Simulation summary

HfZr2CrC4 in P-1, P-1 order
functional: HSE06
net magnetic moment μ: 0.26 Bohr magnetons per atom